Q: What does PBEsol+D3(BJ) give for a nanosheet of Ag1 Ga1 P2 S6 (space group C2, #5) (number of layers: 2)?
A: The E_vac − E_VBM is 5.78 eV.

Q: What does LDA give for the (001) Ag5 In4 surface (space group P-1, #2) (film thickness 8.8 Å) (remark: doubtful: it includes the strain energy of another functional's geometry)?
A: The specific surface energy is 0.86 J/m^2.